Simulation summary

| Formula | Symmetry | Theory | ⟨ε_2^inter⟩ (800–2500 nm) |
|---|---|---|---|
| CoPt3Te8 | C2/m | r2SCAN+rVV10 | 31 |
| Pt2PTe2 | P6_3/mmc | r2SCAN+rVV10 | 48 |
| AuNb2Te4 | C2/m | r2SCAN+rVV10 | 18 |
| FePd4Cu5 | P4/mmm | DFT (r2SCAN) | 40 |